HSEsol run on InGaZnO4 (indium gallium zinc oxide) (space group P2/m), Si–O complex (Si_Ga–O_i), cation-ordered cell, minimum-energy defect configuration for every charge state (remark: not checked against measurements) finished: relaxation volume (charge +1, Fermi level at the valence band top) = 5.3 Å³, relaxation volume (charge +1, Fermi level at the conduction band bottom) = 9.0 Å³, slope of the formation energy with tensile biaxial strain in the (001) plane (charge +1, Fermi level at the valence band top) = 78 meV/%, slope of the formation energy with tensile strain under uniaxial stress along [100] (charge +1, Fermi level at the valence band top) = -18 meV/%
r2SCAN+rVV10 run on methylated a-SiO2 slab modeling SiOCH, bearing 2.8 Si-CH3 groups and 1.4 OH groups per nm², reaction [C4H12NSi]* + Ru(dmbd)(CO)3 → [C4H12NSi]Ru(dmbd)(CO)2* + CO (Ru(dmbd)(CO)3 = tricarbonyl(2,3-dimethylbutadiene)ruthenium) at a full inhibitor layer of bis(dimethylamino)dimethylsilane (bound by SiMe2(NMe2)2 + H* → SiC4H12N* + C2H7N; 0.7 per nm²), 1.45 nm² supercell (remark: an unconfirmed saddle; one patch of a glass that a learned potential made; the slab may have a lower form) finished: reacting Ru-N distance at the transition state = 2.83 Å, reacting Ru-C distance at the transition state = 2.49 Å
r2SCAN+rVV10//rev-vdW-DF2 run on dissociation of adsorbed CHC into adsorbed C2 and H on N-precovered Ru(0001) (5.9 N atoms per nm²), surface cell area 1.02 nm² (remark: the same calculation in rev-vdW-DF2 missed its lab check on clean surfaces' barriers; the layer rearranges into a higher form than its reference, and a lower one may exist) finished: activation barrier from the adsorbed reactant = 1.80 eV, reverse activation barrier from the separately adsorbed products = 1.16 eV, energy of the transition state less that on the clean surface, both relative to the gas = 1.43 eV